Task: estimate the detailed balance with unit sticking on r2SCAN+rVV10//rev-vdW-DF2 result for CH₃CCH on Al/Ru-terminated RuAl(110) (remark: the same calculation in rev-vdW-DF2 missed its lab check on binding energies; the slab's lower magnetic state isn't used).
Answer: log10 of the desorption rate constant in s⁻¹ (200 °C) -17.5, log10 of the desorption rate constant in s⁻¹ (300 °C) -11.4 and log10 of the desorption rate constant in s⁻¹ (400 °C) -7.1

Q: What does detailed balance with unit sticking on RPBE//rev-vdW-DF2 give for atomic I adsorbed on Pt(111) (remark: the same calculation in rev-vdW-DF2 missed its lab check on binding energies)?
A: The log10 of the desorption rate constant in s⁻¹ (200 °C) is -8.6, the log10 of the desorption rate constant in s⁻¹ (300 °C) is -4.6 and the log10 of the desorption rate constant in s⁻¹ (400 °C) is -1.8.

Task: estimate the detailed balance with unit sticking on optB88-vdW//rev-vdW-DF2 result for Al(C₂H₅)₂I on Al-terminated Al₃Ta(110) (remark: the same calculation in rev-vdW-DF2 missed its lab check on binding energies; some starts fell apart, so it may be short-lived).
Answer: log10 of the desorption rate constant in s⁻¹ (200 °C) -0.1

Q: What does detailed balance with unit sticking on rev-vdW-DF2 give for ZrCp2Cl2 adsorbed on Si-terminated ZrSi2(021) (axes c < a < b) (remark: this method missed its lab check on binding energies)?
A: The log10 of the desorption rate constant in s⁻¹ (200 °C) is 7.1, the log10 of the desorption rate constant in s⁻¹ (300 °C) is 9.0 and the log10 of the desorption rate constant in s⁻¹ (400 °C) is 10.2.

Task: estimate the detailed balance with unit sticking on r2SCAN+rVV10//rev-vdW-DF2 result for Mo(CH₂CHCHCH₂)₃ adsorbed on the Mo(110) surface (remark: the same calculation in rev-vdW-DF2 missed its lab check on binding energies; some starts fell apart, so it may be short-lived).
Answer: log10 of the desorption rate constant in s⁻¹ (200 °C) -63.3, log10 of the desorption rate constant in s⁻¹ (300 °C) -48.8 and log10 of the desorption rate constant in s⁻¹ (400 °C) -38.7

Q: What does detailed balance with unit sticking on r2SCAN+rVV10//rev-vdW-DF2 give for N(CH₃)₃* on Al/Cu-terminated η2-CuAl(001), Miller indices in the b < c < a setting (remark: the same calculation in rev-vdW-DF2 missed its lab check on binding energies)?
A: The log10 of the desorption rate constant in s⁻¹ (200 °C) is 3.3, the log10 of the desorption rate constant in s⁻¹ (300 °C) is 5.6 and the log10 of the desorption rate constant in s⁻¹ (400 °C) is 7.2.

Task: estimate the detailed balance with unit sticking on RPBE//rev-vdW-DF2 result for AlI adsorbed on Al-terminated D023-ZrAl₃(110) (remark: the same calculation in rev-vdW-DF2 missed its lab check on binding energies).
Answer: log10 of the desorption rate constant in s⁻¹ (200 °C) -1.2, log10 of the desorption rate constant in s⁻¹ (300 °C) 1.8 and log10 of the desorption rate constant in s⁻¹ (400 °C) 3.8

Q: What does detailed balance with unit sticking on optB88-vdW//rev-vdW-DF2 give for CH₃CH(CH₃)NCH₂ on Al-terminated NiAl(100) (remark: the same calculation in rev-vdW-DF2 missed its lab check on binding energies)?
A: The log10 of the desorption rate constant in s⁻¹ (200 °C) is -11.6, the log10 of the desorption rate constant in s⁻¹ (300 °C) is -6.4 and the log10 of the desorption rate constant in s⁻¹ (400 °C) is -2.8.